Simulation summary

Compound & Symmetry & Case & Method & Remark & Isotropic ¹³⁹La hyperfine coupling a [MHz] & Axial ¹³⁹La hyperfine coupling b (A∥ = a + 2b) [MHz] \\
\hline
hexagonal La2O3 & P-3m1 & Al on La's site next to N on O's site, charge +2, spin 1/2, on the O site with 4 La at a mean 2.39 Å, about C1 symmetry, nucleus: La with 6 O at 2.31 to 2.70 Å and 1 N at 2.65 Å, 2.65 Å from the atom with the most spin & HSE06 & the isotropic part lacks core polarization & -6.00 & 3.60 \\